DFT results

According to a collision-limit estimate on CCSD(T)//PBE0-D3(BJ) with Lindemann falloff, the gas-phase reaction TaCp(CO)4 → Ta(CO)4 + Cp (remark: not checked against measurements) has a log10 of the upper limit to the rate constant in s⁻¹ at 300 °C in 100 Pa of N2 of -27.3.
According to a collision-limit estimate on CCSD(T)//PBE0-D3(BJ) with Lindemann falloff, the gas-phase reaction H2O2 → 2 OH (remark: not checked against measurements) has a log10 of the upper limit to the rate constant in s⁻¹ at 300 °C in 100 Pa of N2 of -7.8.